Simulation summary

[SevenNet-l3i5 (machine-learned potential)] TaSi7C4Ge4 [P3m1, #156]: formation energy from the elements = 0.2 eV per atom
[PBEsol] NiCoPt2 [Cmmm]: mean atomic volume = 13 A^3/atom
[r2SCAN+D3(BJ)-ATM] ZrSiC2 [P3m1, #156], -0.8% (0001) biaxial strain: me* = 0.73 m_e
[LDA] GaAl2P3 [P3m1, #156] (remark: without LO-TO splitting): ω_max(Γ) = 451 cm^-1